DFT results

## Sc4TiCd5 (P4/mmm)
MACE-MPA-0 (machine-learned potential) results
bulk modulus: 67 GPa

## ordered Sr₀.₅Ca₀.₅Se₂ (C2/m)
MACE-MPA-0 (machine-learned potential) results
bulk modulus: 31 GPa

## L21 HfNi₂Sn
LDA results
bulk modulus: 185 GPa

## Al₃Mo₂Cu (P4/mmm)
r2SCAN results
bulk modulus: 148 GPa